Computed values

- pristine α-Al2O3(0001), surface Al atom (bonded to 5 O; 1.5 Å below the adsorbate-free surface's top heavy atom) beside reacted SiMe3(OH) (split into C2H7OSi (on Al and O) and CH3 (on Al)), coverage 0.73 per nm²: HSE06 ΔSCF on r2SCAN+rVV10 geometries (remark: its lab check passed, but had no case like this; its calibration, in a metal, may not carry over; other products may be lower) Al 2p3/2 binding energy (referenced to the vacuum level of the adsorbate-free surface, calibrated to one measured line) 78.84 eV